Formula & Space group & Case & Functional & Remark & Result \\
\hline
ZrRuSb (110) & F-43m, no. 216 & 6.6 Å thick film & HISS & - & electronic density of states near the Fermi level (within about 0.2 eV) 0.557 states/eV per atom \\
Rh8Sn & I4/mmm & - & HSE06 & - & electronic density of states near the Fermi level (within about 0.2 eV) 1.060 states/eV per atom \\
WRu2Si & - & (110) film, about 8 Å thick (on the ordered crystal's own axes), with Ni for the outermost Ru & PBEsol & doubtful & electronic density of states near the Fermi level (within about 0.2 eV) 0.610 states/eV per atom \\
YSc4 (110) & I4/mmm, no. 139 & 9.3 Å thick film & rev-vdW-DF2 & - & electronic density of states near the Fermi level (within about 0.2 eV) 2.533 states/eV per atom \\
TbRh2Ge2 & I4/mmm & (100) surface, 6.1 Å film & PBEsol & - & electronic density of states near the Fermi level (within about 0.2 eV) 1.994 states/eV per atom; spin polarization near EF -70.77 %; highest spin moment of any atom 5.856 Bohr magnetons \\
V5Cr (10-10) & P63/mmc, no. 194 & 12.8 Å thick film & r2SCAN & - & electronic density of states near the Fermi level (within about 0.2 eV) 0.912 states/eV per atom \\
Pd6ZnSi (100) & I4/mmm, no. 139 & 10.1 Å thick film & r2SCAN+rVV10 & doubtful & electronic density of states near the Fermi level (within about 0.2 eV) 0.521 states/eV per atom \\
HfCuGe2 & P4/nmm & - & vdW-DF-cx & - & electronic density of states near the Fermi level (within about 0.2 eV) 0.383 states/eV per atom \\